1. BaCuZn3 (Pm-3m): DFT (PBEsol) ΔE_f -0.1 eV per atom
2. GeSe4Sn (P-42c, #112): MACE-MPA-0 (machine-learned potential) ΔE_f -0.3 eV per atom
3. HgPb2S3 (I4/mmm, #139): DFT (PBEsol) ΔE_f -0.4 eV per atom
4. TiNbN (P4/nmm): optB86b-vdW ΔE_f -1.2 eV per atom
5. Ba2CoKN (P4/mmm): DFT (LDA) ΔE_f -0.1 eV per atom
6. Ba2AgCu4Sb3 (P-4m2): hybrid DFT (HSE06) (remark: doubtful: it includes the strain energy of another functional's geometry) ΔE_f -0.5 eV per atom
7. Ag2InSr12Tl (Cmmm, #65): DFT (PBEsol) ΔE_f -0.2 eV per atom
8. Cd3Sn2Se2Te3 (C2/m): hybrid DFT (HSE06) ΔE_f -0.4 eV per atom
9. GeHf3Sn2 (P3m1, #156): MACE-MPA-0 (machine-learned potential) ΔE_f 0.4 eV per atom
10. Ag3Y4Zn (P4/mmm, #123): hybrid DFT (HSE06) (remark: doubtful: it includes the strain energy of another functional's geometry) ΔE_f -0.4 eV per atom
11. AgAuBr5 (C2/m, #12): DFT (PBEsol) ΔE_f -0.3 eV per atom
12. CdCl4K2 (C2/m, #12): DFT (LDA) (remark: doubtful: it includes the strain energy of another functional's geometry) ΔE_f -1.8 eV per atom
13. Au8Mg3 (C2/m): DFT (r2SCAN) ΔE_f -0.4 eV per atom
14. BaLuTe2H (P4/mmm): hybrid DFT (HSE06) ΔE_f -1.4 eV per atom
15. As2CaO8Ti (P-3, #147): DFT (PBEsol) ΔE_f -2.0 eV per atom
16. NdOS2Sc (P4/nmm, #129): DFT (PBEsol) ΔE_f -2.5 eV per atom
17. AlCNi2Ru (P4/mmm, #123): hybrid DFT (HSE06) ΔE_f -0.3 eV per atom
18. AsY5 (R-3m, #166): DFT (LDA) (remark: doubtful: it includes the strain energy of another functional's geometry) ΔE_f -0.4 eV per atom
19. CrSiTe3 (R-3, #148): r2SCAN+rVV10 ΔE_f -0.3 eV per atom
20. C2CrMo2N2W (P-3m1, #164): optPBE-vdW ΔE_f -0.3 eV per atom
21. Cd2MoN4W (P-6m2, #187): PET-OMat-S (machine-learned potential) ΔE_f -0.1 eV per atom
22. O5TiW (Amm2, #38): DFT (PBEsol) ΔE_f -2.5 eV per atom
23. Be3Hg4Se2Te5 (R3m, #160): hybrid DFT (HSE06) (remark: doubtful: it includes the strain energy of another functional's geometry) ΔE_f -0.3 eV per atom
24. Pb2CdSSe2 (I4mm): hybrid DFT (HSE06) (remark: doubtful: it includes the strain energy of another functional's geometry) ΔE_f -0.6 eV per atom